First-principles data

| formula | space group | functional | remark | result | lab value |
|---|---|---|---|---|---|
| bismuth trioxide | R3 | r2SCAN meta-GGA | - | theoretical density 8.58 g/cm^3; atomization energy per atom 3.86 eV per atom | Bi2O3 (P21/c): cohesive energy 1735.6 kJ/mol, or 3.5977 eV per atom (298.15 K, enthalpy of atomisation at 298 K); Bi2O3 (bismite, P21/c): density 9200 kg/m³ (298 K) |
| ThNH | R-3m | r2SCAN meta-GGA | - | net magnetization 0.00 μB per atom | - |
| Sr2MgSi2 | P4/mbm | r2SCAN meta-GGA | the magnetic order is undecided | net magnetization 0.11 μB per atom | - |
| Zn7Ge(SH)8Cl8 | P1 | r2SCAN meta-GGA | - | shear modulus G 7 GPa; Young's modulus (Y) 16 GPa | - |